Simulation summary

InP in F-43m, slip by 1/2[1-10] on (111), in the shuffle set, under 3% tensile strain along the plane's normal, counting the work against that constant stress by LDA on r2SCAN geometries (remark: not checked against measurements) => unstable stacking fault energy γ_usf with in-plane relaxation also allowed 878 mJ/m²